Simulation summary

Calculations on the Ti-vacancy pair (TiHf–VO) in ferroelectric orthorhombic hafnium(IV) oxide (S = 1/2 center of charge +1 and roughly C1 symmetry, on the O site coordinated by 4 Hf at 2.18 Å on average) with DD-PBE0 on HSE06 geometries (remark: the electron may be partly the host's own) yield a net spin on all the Hf atoms of 0.04 electrons, a net spin on all the O atoms of 0.11 electrons and a net spin on all the Ti atoms of 0.86 electrons.